DFT results

r²SCAN+rVV10 run on bare TiN(100) surface, surface Ti atom (bonded to 5 N, and to Si of the adsorbate; level with the adsorbate-free surface's top heavy atom) beside the adsorbed product of the step SiH(NMe2)3 → SiH(NMe2)2* + NMe2*, 0.86 nm⁻² coverage (remark: the program warned about the relaxation's electronic state; the product may have lower forms) finished: smallest bonded Ti–N distance = 2.11 Å, maximum bond distance r_max(Ti–N) = 2.16 Å, length of the Ti-Si bond to the adsorbed species = 2.61 Å